{"formula": "barium aluminum tin hydride BaAlSnH", "sg": "#156", "case": "(112̄0) face, d_slab = 11.4 Å", "xc": "vdW-DF-cx", "remark": "doubtful: it includes the strain energy of another functional's geometry", "surface energy [J/m2]": 0.90}
{"formula": "Ge₃Si₆Sn", "sg": "#44", "case": "substitutional arsenic on the silicon site (site 1 of 6), site fraction 1/18", "xc": "GAM", "calculated widest gap near the Fermi level [eV]": 0.203, "calculated gap between filled and empty levels [eV]": 0.000}
{"formula": "scandium nickel gallium silicide Sc₃NiGa₃Si₂", "sg": "#157", "xc": "r²SCAN", "lattice constant a [Å]": 6.526, "lattice constant c [Å]": 3.951}
{"formula": "Cd6SSe2Te3", "sg": "P-4m2", "case": "neutral Cd-on-Te antisite (site 1 of 2), 24-atom cell", "xc": "mBEEF", "remark": "doubtful: the moment doesn't fit the electron count, so bands are partly filled on this k-mesh", "calculated widest gap near the Fermi level [eV]": 0.284, "calculated gap between filled and empty levels [eV]": 0.000}
{"formula": "Rb2LiVS4", "sg": "Fddd", "case": "(010) surface, 16.3 Å film", "xc": "DFT-LDA", "calculated band gap [eV]": 0.98}
{"formula": "Mg-Sc-In compound MgSc₂In", "sg": "#47", "case": "neutral interstitial magnesium, 32-atom supercell, referenced to the pure elements", "xc": "GGA-PBEsol", "formation energy [eV]": 2.88}
{"formula": "Th-Ni-Pb compound ThNiPb", "sg": "#216", "xc": "SevenNet-l3i5 (machine-learned potential)", "lowest optical phonon at the zone centre (negative if imaginary) [cm⁻¹]": 105.6}
{"formula": "TaCo3", "sg": "P63/mmc", "case": "(0001) surface, 8.2 Å film", "xc": "HSE", "calculated band gap [eV]": 0.00}
{"formula": "iridium bismuth oxide IrBiO₄", "case": "(001) thin film, thickness ≈ 7 Å, indices referred to the ordered cell, As substituted for the outermost Bi", "xc": "GGA-PBEsol", "ionization potential [eV]": 5.83}
{"formula": "Mg-Rh-Ag compound Mg₃RhAg₂", "sg": "#123", "case": "(1 1 0) face, d_slab = 11.2 Å", "xc": "rVV10", "density of states within about 0.2 eV of the Fermi level [states/eV per atom]": 0.383}
{"formula": "Hf-Zr-Pt-Cu compound Hf₅Zr₃Pt₂Cu₂", "sg": "#8", "xc": "GGA-PBEsol", "density of states within about 0.4 eV of the Fermi level [states/eV per atom]": 0.668, "energy of mixing from Hf4PtCu and Zr4PtCu in the Cmmm structure [meV/atom]": 0.733}
{"formula": "barium titanium tin oxide Ba₂TiSnO₆", "sg": "#225", "case": "neutral vacant titanium site, 40 atoms/cell", "xc": "HISS", "calculated widest gap near the Fermi level [eV]": 3.989, "calculated gap between filled and empty levels [eV]": 0.000, "net spin moment of the cell [μB]": 4, "largest spin moment on one atom [μB]": 0.475}
{"formula": "strontium nickel silicide SrNi₃Si₂", "sg": "#194", "case": "neutral vacant silicon site, 36-atom supercell, referenced to the pure elements", "xc": "HSE", "remark": "doubtful: it includes the strain energy of another functional's geometry", "formation energy [eV]": 2.94}
{"formula": "Ni-Au compound NiAu₈", "sg": "#139", "case": "(0 0 1) face, d_slab = 8.0 Å", "xc": "MACE-MPA-0 (machine-learned potential)", "surface energy [J/m2]": 0.95}
{"formula": "In3Al4AsSb6", "sg": "R3m", "xc": "HSE", "calculated widest gap near the Fermi level [eV]": 0.408, "calculated gap between filled and empty levels [eV]": 0.408}
{"formula": "barium magnesium aluminum arsenide Ba₂MgAl₂As₄", "sg": "#12", "case": "(0 1 0) face, d_slab = 4.0 Å", "xc": "r²SCAN+rVV10", "surface energy [J/m2]": 0.67}